[SevenNet-l3i5+D3(BJ) (machine-learned potential)] AgBiCl₂Te (Cmcm, orthorhombic): maximum zone-centre vibrational frequency of the computational cell = 222.8 cm-1
[r2SCAN] HfMoO₅ (Pmc2₁, orthorhombic): maximum zone-centre vibrational frequency of the computational cell = 1022 cm-1
[PBEsol] Cl₂CsLi (P4/nmm, tetragonal): maximum zone-centre vibrational frequency of the computational cell = 385.1 cm-1
[PBEsol] Al₄PSb₃ (Pmm2, orthorhombic): maximum zone-centre vibrational frequency of the computational cell = 393.5 cm-1